DFT results

Zn on Al's site near the interface of amorphous Al2O3 on amorphous In3GaZn2O8, 0.7 Å into the amorphous Al2O3 from interface 2, at a site bonded to 5 O by HISS (remark: one site in one model; shallow levels aren't counted) → equilibrium charge state for E_F = E_VBM of a-In3GaZn2O8 0.00 e, defect charge state with the Fermi level at the conduction band edge of amorphous In3GaZn2O8 -1 e
indium on the hafnium site near the interface of a-HfO2 on a-In3GaZn2O8, within a-HfO2, 5.6 Å beyond interface 2, first shell of 6 O by TASK (remark: one site in one model; shallow levels aren't counted) → equilibrium charge state for E_F = E_VBM of a-In3GaZn2O8 1 e, defect charge state with the Fermi level at the conduction band edge of amorphous In3GaZn2O8 -1 e